inverse perovskite InLa3O
functional: optB86b-vdW
average volume per atom: 25.6 A^3/atom